yttrium gallium fluoride (YGaF6) (R-3) was studied in r2SCAN+rVV10, where its conduction-band effective mass equals 0.59 m_e.
Within r²SCAN, BaBiO2I (Cmcm) is found to have a conduction-band effective mass of 0.61 m_e.
Within r2SCAN+rVV10, rubidium hexafluoroantimonate (RbSbF6) (R-3) is found to have a conduction-band effective mass of 0.84 m_e.
Within r2SCAN+rVV10, cristobalite-type boron arsenate is found to have a conduction-band effective mass of 0.65 m_e.